MGGAC gives RuFeSrO$_6$ (space group P312) (remark: doubtful) an effective mass of electrons of 3.54 m_e.

PBEsol gives Ti$_2$N$_2$S (space group Cmc2$_1$) an effective mass of electrons of 0.97 m_e.

r2SCAN gives ZrLaSbO$_6$ (space group P312) an effective mass of electrons of 0.59 m_e.

r2SCAN gives Cs$_5$HF$_4$ (space group I4/m) (remark: doubtful) an effective mass of electrons of 0.65 m_e.